r2SCAN on HSE06 geometries predicts that a Co substitutional on Ti (Co_Ti) in anatase TiO2 (charge +1, spin 1, about Cs symmetry, nucleus: Ti with 6 O at 1.94 to 2.00 Å, 3.01 Å from the atom with the most spin) (remark: hardly checked against measurements for such a metal; a lower, rearranged state exists; in a test radical the isotropic part was over 25% off the all-electron value) has an isotropic part of the ⁴⁷Ti hyperfine tensor of -1.24 MHz and an A_dip(⁴⁷Ti) (A∥ = A_iso + 2A_dip) of -0.18 MHz.